Calculated properties

Crystal	Space group	System	Theory	Remark	Result
CsFe2SbP	#63	-	HSE06	-	total magnetic moment per atom 1.00 μ_B/atom
MnPt4Co2Ni2	#71	-	r2SCAN+rVV10	-	electronic DOS in a window of about ±0.4 eV centered on the Fermi energy 0.830 states/eV per atom; spin polarization near EF -39.92 %; highest spin magnetic moment among all atomic sites 3.815 μ_B
CrRh2(1 0 1) surface	#139	thickness t = 12.9 Å	r2SCAN+rVV10	-	electronic DOS in a window of about ±0.2 eV centered on the Fermi energy 1.012 states/eV per atom
Pd12AuBi3	#123	zinc atom occupying a palladium lattice site (Zn_Pd) (site 2 of 5), substitution level 1/24	PBEsol	-	electronic DOS in a window of about ±0.4 eV centered on the Fermi energy 0.574 states/eV per atom
NbPd2Al3	P4/mmm	(101) surface, 8.5 Å film	PET-OMat-S (machine-learned potential)	-	surface energy per unit area 1.64 J/m2
cubic double perovskite Cs2KInCl6	-	mercury atom occupying an indium lattice site (Hg_In), substitution level 1/4	r2SCAN	-	calculated widest DOS gap near the Fermi level EF 3.628 eV; calculated gap between the highest occupied and lowest unoccupied levels 0.000 eV
TiFeSi	#62	-	r2SCAN	doubtful: it includes the strain energy of another functional's geometry	formation energy -0.60 eV per atom
InGa5Sb3BiAs2	#6	-	PBEsol+D3(BJ)	doubtful: it includes the strain energy of another functional's geometry	formation energy -0.06 eV per atom